Calculated properties

Compound  Space group  Method  Hole effective mass (harmonic mean over directions) [m_0]
CdZnSe2  P-4m2  PBEsol+U  0.193